DFT results

crystal; symmetry; case; observed; functional; remark; result
MgHg4Se2Te3; I-4m2; -; -; SevenNet-l3i5 (machine-learned potential); -; volume 34.0 Å³/atom
Cu2ZnSiS4; Pc; -0.5% uniaxial strain along [100]; unstrained Cu2ZnSiS4 (wurtz-stannite, Pmn21): smallest direct gap 3.32 eV (300 K); revPBE0; -; calculated smallest direct gap 3.886 eV
CsK2Ag3C6; C2/m; -; -; DFT-PBEsol; -; hole mass (harmonic mean over directions) 0.960 m_e
Sc2PdSb3; P-4m2; +0.75% biaxial strain in the (001) plane; -; HSEsol; -; calculated band gap 0.00 eV
Ti10Mn8FeRu; I4/mmm; -; -; DFT-PBEsol; doubtful; "spin polarisation near the Fermi level -33.14 %; largest spin moment on one atom 0.892 μB"
W5Se2; I4/mmm; -; -; rVV10; -; volume 18.1 Å³/atom
IrCu; I41/amd; -; -; SevenNet-0 (machine-learned potential); -; volume 13.3 Å³/atom
Cu2CrSe4; I-42m; +1% uniaxial strain along [001]; -; DFT-HSE06; -; calculated band gap 0.88 eV
InGa2AlSb4; Fmm2; -; -; DFT-HSE06; -; calculated band gap 0.83 eV
TiAgPtAl; I-4m2; -; -; DFT-HSE06; -; volume 15.6 Å³/atom
CaIn; Pm-3m; -; -; DFT-HSE06; -; "density of states within about 0.2 eV of the Fermi level 0.370 states/eV per atom; mean Fermi velocity 11.43 10⁵ m/s; shear modulus (Hill average) 23.60 GPa; Young's modulus (Hill average) 57.92 GPa; elastic constant C11 50.22 GPa; elastic constant C12 27.93 GPa"
LaCr2Ga2; I4/mmm; -; -; DFT-PBEsol; -; energy of formation -0.06 eV/atom